Calculated properties

Crystal; Space group; Case; Theory; Energy relative to the unstrained structure [meV per atom]; Average in-plane stress (tensile positive) [GPa]
KBiZr2O6; C2/m; -0.75% biaxial strain in the (010) plane; r²SCAN; 0.984; -1.149
Mg2CdZnS4; Pm; +0.75% biaxial strain parallel to (010); PET-OMAD-S (machine-learned potential); 0.825; 0.762